## amorphous GeSe2, one NH3 molecule, at one cell's bottleneck, centred 2.26 Å from the nearest atom of the undisturbed glass, closest contact H to Se 2.66 Å
r2SCAN+rVV10 results
remark: not checked against measurements; a learned potential made the glass; one of the path's saddles is unconfirmed, so the barrier may be too low; a lower path may be missing
permeation energy barrier ΔE_perm (top of the easiest pathway through the glass, with the free gas as zero): 0.30 eV
activation energy for diffusion, from the most stable site to the top of the easiest path through the glass: 1.11 eV
ZPE correction to the permeation barrier: 0.07 eV